Calculated properties

According to a learned potential, quasi-harmonic to first order, on a structure that the potential relaxed and DFT didn't, hexagonal TiLa3Sb5 (space group P6_3/mcm) has a linear thermal expansion coefficient α_c at 300 K calculated with a machine learning interatomic potential of 15.3 10⁻⁶/K.

According to a learned potential, quasi-harmonic to first order, on a structure that the potential relaxed and DFT didn't, tetragonal Ni4NdAs3 (space group P4/mmm) has a linear thermal expansion coefficient α_c at 300 K calculated with a machine learning interatomic potential of 9.6 10⁻⁶/K.

According to a learned potential, quasi-harmonic to first order, on a structure that the potential relaxed and DFT didn't, orthorhombic NiVP (space group Pnma) has a linear thermal expansion coefficient α_c at 300 K calculated with a machine learning interatomic potential of 9.6 10⁻⁶/K.

According to a learned potential, quasi-harmonic to first order, on a structure that the potential relaxed and DFT didn't, hexagonal Ir3Ta2Zr3S (space group P6_3/mcm) has a linear thermal expansion coefficient α_c at 300 K calculated with a machine learning interatomic potential of 9.2 10⁻⁶/K.

At the a learned potential, quasi-harmonic to first order, on a structure that the potential relaxed and DFT didn't level, PrAgSb2 (space group P4/nmm) shows a linear thermal expansion coefficient α_c at 300 K calculated with a machine learning interatomic potential of 8.3 10⁻⁶/K.

Experimentally, TaN (phase not stated) has a linear thermal expansion coefficient of 3.6 10⁻⁶/K (294 to 977 K, approximate). According to PET-OMAD, quasi-harmonic to first order, on a structure that the potential relaxed and DFT didn't, θ-TaN (space group P-6m2) has a linear thermal expansion coefficient α_c at 300 K calculated with a machine learning interatomic potential of 4.6 10⁻⁶/K.

According to a learned potential, quasi-harmonic to first order, on a structure that the potential relaxed and DFT didn't, hexagonal Ca3NaN (space group P6_3/mmc) has a linear thermal expansion coefficient α_c at 300 K calculated with a machine learning interatomic potential of 16.3 10⁻⁶/K.

According to a learned potential, quasi-harmonic to first order, on a structure that the potential relaxed and DFT didn't, Y4Ge3 (space group I-43d) has a linear thermal expansion coefficient α_c at 300 K calculated with a machine learning interatomic potential of 9.5 10⁻⁶/K.

According to a learned potential, quasi-harmonic to first order, on a structure that the potential relaxed and DFT didn't, hexagonal Mo2P3 (space group P-6m2) has a linear thermal expansion coefficient α_c at 300 K calculated with a machine learning interatomic potential of 3.9 10⁻⁶/K.

At the a learned potential, quasi-harmonic to first order, on a structure that the potential relaxed and DFT didn't level, tetragonal Zr4CaP5 (space group I4/m) shows a linear thermal expansion coefficient α_c at 300 K calculated with a machine learning interatomic potential of 9.1 10⁻⁶/K.

At the a learned potential, quasi-harmonic to first order, on a structure that the potential relaxed and DFT didn't level, Zr5Tl3Sb (space group P63/mcm) shows a linear thermal expansion coefficient α_c at 300 K calculated with a machine learning interatomic potential of 12.0 10⁻⁶/K.

At the a learned potential, quasi-harmonic to first order, on a structure that the potential relaxed and DFT didn't level, orthorhombic BeNi4B4 (space group Immm) shows a linear thermal expansion coefficient α_c at 300 K calculated with a machine learning interatomic potential of 3.4 10⁻⁶/K.

At the a learned potential, quasi-harmonic to first order, on a structure that the potential relaxed and DFT didn't level, PrAlO3 (space group R-3c) shows a linear thermal expansion coefficient α_c at 300 K calculated with a machine learning interatomic potential of 12.2 10⁻⁶/K.

According to a learned potential, quasi-harmonic to first order, on a structure that the potential relaxed and DFT didn't, trigonal In3Ni2 (space group P-3m1) has a linear thermal expansion coefficient α_c at 300 K calculated with a machine learning interatomic potential of 10.6 10⁻⁶/K.

At the a learned potential, quasi-harmonic to first order, on a structure that the potential relaxed and DFT didn't level, hexagonal NiZr5Sb3 (space group P6_3/mcm) shows a linear thermal expansion coefficient α_c at 300 K calculated with a machine learning interatomic potential of 13.2 10⁻⁶/K.

At the a learned potential, quasi-harmonic to first order, on a structure that the potential relaxed and DFT didn't level, Yb4Pd7Ge6 (space group Im-3m) shows a linear thermal expansion coefficient α_c at 300 K calculated with a machine learning interatomic potential of 13.2 10⁻⁶/K.

At the a learned potential, quasi-harmonic to first order, on a structure that the potential relaxed and DFT didn't level, tetragonal Pd2Y2Li (space group P4/mbm) shows a linear thermal expansion coefficient α_c at 300 K calculated with a machine learning interatomic potential of 2.2 10⁻⁶/K.

At the PET-OMAD, quasi-harmonic to first order, on a structure that the potential relaxed and DFT didn't level, cubic Pd3MgH (space group Pm-3m) shows a linear thermal expansion coefficient α_c at 300 K calculated with a machine learning interatomic potential of 15.7 10⁻⁶/K.

According to a learned potential, quasi-harmonic to first order, on a structure that the potential relaxed and DFT didn't, cubic La2BaO4 (space group Fd-3m) has a linear thermal expansion coefficient α_c at 300 K calculated with a machine learning interatomic potential of 6.4 10⁻⁶/K.

At the a learned potential, quasi-harmonic to first order, on a structure that the potential relaxed and DFT didn't level, orthorhombic Pd5KP3 (space group Cmcm) shows a linear thermal expansion coefficient α_c at 300 K calculated with a machine learning interatomic potential of 15.5 10⁻⁶/K.

At the a learned potential, quasi-harmonic to first order, on a structure that the potential relaxed and DFT didn't level, hexagonal Ni3MgCa2N3 (space group P-62m) shows a linear thermal expansion coefficient α_c at 300 K calculated with a machine learning interatomic potential of 1.0 10⁻⁶/K.

At the a learned potential, quasi-harmonic to first order, on a structure that the potential relaxed and DFT didn't level, V3P (space group Pm-3n) shows a linear thermal expansion coefficient α_c at 300 K calculated with a machine learning interatomic potential of 7.6 10⁻⁶/K.

At the a learned potential, quasi-harmonic to first order, on a structure that the potential relaxed and DFT didn't level, hexagonal Sn3V2Zr3B (space group P6_3/mcm) shows a linear thermal expansion coefficient α_c at 300 K calculated with a machine learning interatomic potential of 8.9 10⁻⁶/K.

At the a learned potential, quasi-harmonic to first order, on a structure that the potential relaxed and DFT didn't level, Rh3Sn7 (space group Im-3m) shows a linear thermal expansion coefficient α_c at 300 K calculated with a machine learning interatomic potential of 11.8 10⁻⁶/K.

At the a learned potential, quasi-harmonic to first order, on a structure that the potential relaxed and DFT didn't level, hexagonal InMgHo (space group P-62m) shows a linear thermal expansion coefficient α_c at 300 K calculated with a machine learning interatomic potential of 10.9 10⁻⁶/K.

At the a learned potential, quasi-harmonic to first order, on a structure that the potential relaxed and DFT didn't level, cubic Tc4BaSb12 (space group Im-3) shows a linear thermal expansion coefficient α_c at 300 K calculated with a machine learning interatomic potential of 9.7 10⁻⁶/K.

According to PET-MAD, quasi-harmonic to first order, on a structure that the potential relaxed and DFT didn't, NbW3 (space group Fm-3m) has a linear thermal expansion coefficient α_c at 300 K calculated with a machine learning interatomic potential of 5.5 10⁻⁶/K.

At the a learned potential, quasi-harmonic to first order, on a structure that the potential relaxed and DFT didn't level, cubic Ce3Te4 (space group I-43d) shows a linear thermal expansion coefficient α_c at 300 K calculated with a machine learning interatomic potential of 14.4 10⁻⁶/K.

Measurements on Al3Ti (I4/mmm) find a linear thermal expansion coefficient of 14 10⁻⁶/K. At the a learned potential, quasi-harmonic to first order, on a structure that the potential relaxed and DFT didn't level, D022 Al3Ti (space group I4/mmm) shows a linear thermal expansion coefficient α_c at 300 K calculated with a machine learning interatomic potential of 12.6 10⁻⁶/K.

At the a learned potential, quasi-harmonic to first order, on a structure that the potential relaxed and DFT didn't level, orthorhombic AuPdTa (space group Pnma) shows a linear thermal expansion coefficient α_c at 300 K calculated with a machine learning interatomic potential of 7.7 10⁻⁶/K.

At the a learned potential, quasi-harmonic to first order, on a structure that the potential relaxed and DFT didn't level, tetragonal CuLuBC (space group P4/nmm) shows a linear thermal expansion coefficient α_c at 300 K calculated with a machine learning interatomic potential of 8.9 10⁻⁶/K.

At the a learned potential, quasi-harmonic to first order, on a structure that the potential relaxed and DFT didn't level, hexagonal Nb2Zr3Ge3B (space group P6_3/mcm) shows a linear thermal expansion coefficient α_c at 300 K calculated with a machine learning interatomic potential of 7.7 10⁻⁶/K.